According to r²SCAN+U, LuCu2O4 in I41/a has a computed lowest direct bandgap of 0.65 eV.
According to DD-RSH-CAM with spin-orbit coupling, PbAl2O4 in Ama2 has a computed VBM–CBM gap of 5.97 eV.
At the r²SCAN+rVV10 level, LaO3 in Cmcm, No. 63 shows a volume of 13.2 Å³ per atom.
At the r²SCANh level, Li2WO4 in C2/m shows a formation energy from the elements of -2.34 eV atom⁻¹. Experiment gives Li2WO4 (R-3) a formation enthalpy of -1603 kJ/mol.